First-principles data

Calculations on ordered Hf₀.₅Ti₀.₅N (space group #166) with a learned potential, harmonic, on a structure that the potential relaxed and DFT didn't yield a minimum optical mode frequency at Γ from a machine-learning force field (MLFF, imaginary modes negative) of 177 cm^-1, a MLIP highest zone-center phonon frequency without the non-analytical correction of 568 cm^-1, a minimum phonon frequency over cell-doubling q-points with a machine-learned interatomic potential (negative values denote imaginary frequencies) of 97 cm^-1, a largest imaginary phonon frequency from a machine-learning potential (given as negative, 0 if none) of 0 cm^-1, a maximum phonon frequency (machine-learning potential) of 580 cm^-1 and a mean phonon frequency ⟨ω⟩ (MLIP) of 364 cm^-1.
With a learned potential, harmonic, on a structure that the potential relaxed and DFT didn't, we obtain for Li2WO4 (space group C2/c) a minimum optical mode frequency at Γ from a machine-learning force field (MLFF, imaginary modes negative) of 77 cm^-1, a MLIP highest zone-center phonon frequency without the non-analytical correction of 904 cm^-1, a minimum phonon frequency over cell-doubling q-points with a machine-learned interatomic potential (negative values denote imaginary frequencies) of 33 cm^-1, a largest imaginary phonon frequency from a machine-learning potential (given as negative, 0 if none) of 0 cm^-1, a maximum phonon frequency (machine-learning potential) of 948 cm^-1 and a mean phonon frequency ⟨ω⟩ (MLIP) of 401 cm^-1.
With a learned potential, harmonic, on a structure that the potential relaxed and DFT didn't, we obtain for KTaB₂O₆ (space group #46) a minimum optical mode frequency at Γ from a machine-learning force field (MLFF, imaginary modes negative) of -100 cm^-1, a MLIP highest zone-center phonon frequency without the non-analytical correction of 1459 cm^-1, a minimum phonon frequency over cell-doubling q-points with a machine-learned interatomic potential (negative values denote imaginary frequencies) of -102 cm^-1, a largest imaginary phonon frequency from a machine-learning potential (given as negative, 0 if none) of -102 cm^-1 and a maximum phonon frequency (machine-learning potential) of 1594 cm^-1.
With a learned potential, harmonic, on a structure that the potential relaxed and DFT didn't, we obtain for TeO₃ (space group #167) (element: Te) a minimum optical mode frequency at Γ from a machine-learning force field (MLFF, imaginary modes negative) of 235 cm^-1, a MLIP highest zone-center phonon frequency without the non-analytical correction of 900 cm^-1, a minimum phonon frequency over cell-doubling q-points with a machine-learned interatomic potential (negative values denote imaginary frequencies) of 98 cm^-1, a largest imaginary phonon frequency from a machine-learning potential (given as negative, 0 if none) of 0 cm^-1, a maximum phonon frequency (machine-learning potential) of 943 cm^-1 and a mean phonon frequency ⟨ω⟩ (MLIP) of 443 cm^-1.